Computed values

r2SCAN+rVV10 gives a free-standing (011) film of 8 cation layers cut from polar orthorhombic (Pca21) Hf0.5Zr0.5O2 (polar axis c, Hf and Zr in alternate planes, at -3% biaxial strain, bare) (remark: this method missed its lab check; it may have no barrier to the lower form; only metastable) a cation layer 1–2 spacing change vs. bulk (layer 1 at the positive polar face) of 4.6 %, a cation layer 2–3 spacing change vs. bulk (layer 1 at the positive polar face) of -1.8 %, a cation layer 3–4 spacing change vs. bulk (layer 1 at the positive polar face) of -1.6 %, a cation layer 4–5 spacing change vs. bulk (layer 1 at the positive polar face) of 2.1 %, a cation layer 5–6 spacing change vs. bulk (layer 1 at the positive polar face) of -2.6 % and a cation layer 6–7 spacing change vs. bulk (layer 1 at the positive polar face) of 8.3 %.